DFT results

Crystal  Symmetry  Method  Result
AcH3  Fm-3m, cubic  r2SCAN+rVV10  magnetic moment 0.00 μB/atom
Pr2ThCo4I  P-6m2, hexagonal  GGA-PBEsol  density 8.58 g/cm³; states at Fermi level 0.80 per eV per atom